DFT results

We ran DFT (PBEsol) on t-zirconia (remark: doubtful) and found that its directionally averaged hole effective mass (harmonic mean) is 1.543 m0.
We ran HSE06 hybrid DFT on V2Ru3Ir3 (space group R-3m, no. 166) (SL with (m, n) = (2, 2)) and found that its calculated energy band gap is 0.00 eV.
We ran DFT (PBEsol) on ordered Hf0.5Ti0.5Ag (space group Pmm2, no. 25) (SL with (m, n) = (3, 3)) and found that its cell volume per atom is 17.6 Å^3/atom.
We ran r2SCAN meta-GGA on YLuBiO2 (space group Cmmm, no. 65) (SL with (m, n) = (1, 1)) (remark: doubtful) and found that its reflectance R at λ = 589 nm is 7.983 %, its optical constant n at 589 nm is 1.780 and its extinction coefficient k at 589 nm is 0.094.
We ran r2SCAN meta-GGA on Ti4IrCu (space group P4/mmm, no. 123) and found that its E_form is -0.44 eV atom⁻¹.
We ran DFT (PBEsol) on Sc2AgMg (space group Cmcm, no. 63) and found that its density of states within about 0.4 eV of the Fermi energy is 0.971 states/eV per atom.
When CaIrPtGe2 (space group P4/nmm, no. 129) is calculated with HSE12s, the cell volume per atom is 18.2 Å^3/atom.
We ran EAM (force field) on TaPd2Ni (space group I4/mmm) (remark: doubtful: it relaxed to a cell whose proportions differ from the given one's by over 8%) and found that its c44 is 58.45 GPa, its maximum zone-centre vibrational frequency of the computational cell is 220.8 cm^-1 and its Poisson's ratio from the Hill-averaged bulk and shear moduli is 0.420.
When CuIrAl4 (space group P4/mmm, no. 123) (SL with (m, n) = (1, 1)) is calculated with HSE06 hybrid DFT, the cell volume per atom is 16.5 Å^3/atom.
We ran r2SCAN meta-GGA on TaNbZn4Tl2 (space group P4/mmm, no. 123) (SL with (m, n) = (1, 1)) and found that its cell volume per atom is 17.1 Å^3/atom.
We ran PET-OMAD-S (machine-learned potential) on MgAl2Se4 (space group I-4, no. 82) and found that its c44 is 28.26 GPa, its Poisson's ratio from the Hill-averaged bulk and shear moduli is 0.273, its vL (polycrystal) is 3.985 km s⁻¹, its transverse elastic wave velocity in the polycrystal is 2.226 km s⁻¹ and its θD^el is 252.5 K.
We ran SevenNet-0 (machine-learned potential) on WPtRhCo (space group Ama2, no. 40) (SL with (m, n) = (1, 1)) and found that its Hill shear modulus is 56.01 GPa, its Young's modulus E in the Hill approximation is 156.0 GPa, its maximum zone-centre vibrational frequency of the computational cell is 208.2 cm^-1, its Poisson's ratio from the Hill-averaged bulk and shear moduli is 0.392, its vL (polycrystal) is 4.448 km s⁻¹ and its transverse elastic wave velocity in the polycrystal is 1.873 km s⁻¹.